First-principles data

According to HSE06, ordered LiGaSe0.5Te1.5 [C2] has a ΔEf of -0.82 eV/atom.
At the BLYP level, NiCoRu2Y8 [P422] shows a calculated band-gap energy of 0.00 eV.
According to HSE06, CuKO [I4/mmm] (-1.5% biaxial strain in the (001) plane) has a relative change in the (001) interplanar spacing of 0.888 %.
According to r²SCAN, TaNb2 [C2/m] (+1.5% uniaxial strain along [100]) (remark: without LO-TO splitting) has a highest Γ-point phonon frequency of 191 1/cm.
According to rVV10, TiMoSSe3 [P3m1] (+0.8% biaxial strain in the (0001) plane) has a lowest ω_opt(Γ) (< 0 if imaginary) of 22.92 1/cm.
According to GGA-PBEsol, Ga6InSb7 [R3m] has a G_VRH of 27.95 GPa, an E_Hill of 70.61 GPa, a C11 of 90.18 GPa, a C12 of 30.95 GPa, a C13 of 26.80 GPa and a C33 of 97.89 GPa.
At the r²SCAN+rVV10 level, Ca2MnI6 [P-31m] shows a net spin moment of 0.56 Bohr magnetons per atom.
At the GGA-PBEsol level, HgNiRhCd [F-43m] (on the lattice of CdRhNiIn) shows an electronic DOS in a window of about ±0.2 eV centered on the Fermi energy of 0.298 states/eV per atom, a mean Fermi velocity ⟨vF⟩ of 6.008 10⁵ m/s and a maximum atom-resolved spin moment of 0.000 Bohr magnetons.
At the r²SCAN level, In3CuSb2Te2 [P-4m2] (remark: without LO-TO splitting) shows a highest Γ-point phonon frequency of 184 1/cm.
According to HISS, MgHg2SSe2 [Cmc21] has an average electron effective mass of 0.14 m_0.
At the GGA-PBEsol level, AgLi5Sb2O8 [P-4] shows an average volume per atom of 11.8 Å³/atom.
In the lab, AlN (wurtzite, P63mc) shows a thermal conductivity of 260 W/(m K). At the r²SCAN level, B1 aluminum nitride shows a lattice thermal conductivity (κxx + κyy + κzz)/3 at room temperature of 76.09 W/m·K and a κl,avg (300 K, no isotope scattering) of 76.15 W/m·K.